DFT results

## ferroelectric orthorhombic HfO2, Zr-O pair (Zr_Hf–O_i)
HSE06 hybrid DFT results
total magnetic moment in charge state 0: 0 μB
total magnetic moment in charge state -2: 0 μB